Computed values

compound; space group; theory; result
Li₂PdP₂O₇; Imma; r2SCAN meta-GGA; "distance between the nearest phosphorus and oxygen atoms 1.50 Å; distance between the nearest lithium and oxygen atoms 1.94 Å; distance between the nearest palladium and oxygen atoms 2.03 Å"
Ca₂Pd₂Au; Immm; r2SCAN meta-GGA; "closest Pd–Pd contact distance 2.66 Å; distance between the nearest palladium and gold atoms 2.73 Å; distance between the nearest calcium and palladium atoms 2.91 Å"
Y₂NiGe₄; Amm2; r2SCAN meta-GGA; "distance between the nearest nickel and germanium atoms 2.31 Å; closest Ge–Ge contact distance 2.53 Å; distance between the nearest yttrium and germanium atoms 3.00 Å"
Ba2Cu3O4Br2; I4/mmm; r2SCAN meta-GGA; "distance between the nearest copper and oxygen atoms 1.93 Å; distance between the nearest barium and oxygen atoms 2.77 Å; distance between the nearest barium and bromine atoms 3.29 Å"